r2SCAN+rVV10 gives the reaction AsH3(g) → AsH2* + H* (dissociative adsorption; AsH2 goes to the Si atom and H to the Ge atom) at the two atoms of one dimer (bare Ge and bare Si) on clean Ge(001)-(2×1) (surface cell area 2.56 nm²) a transition-state interatomic distance of the As–Si bond made in the reaction of 2.39 angstrom, a transition-state interatomic distance of the H–Ge bond made in the reaction of 2.06 angstrom, a transition-state interatomic distance of the As–H bond broken in the reaction of 1.68 angstrom and a lower bound on the imaginary frequency of the transition state of 830 cm-1.
r2SCAN+rVV10 gives the reaction AsH3(g) → AsH2* + H* (dissociative adsorption) at the two atoms of one dimer (bare Si and bare Si) on clean Si(001)-2×1, with one Ga atom in the nearest like top site that isn't bonded to the site (2.36 nm² cell) a transition-state interatomic distance of the As–Si bond made in the reaction of 2.41 angstrom, a transition-state interatomic distance of the H–Si bond made in the reaction of 2.18 angstrom, a transition-state interatomic distance of the As–H bond broken in the reaction of 1.62 angstrom and a lower bound on the imaginary frequency of the transition state of 829 cm-1.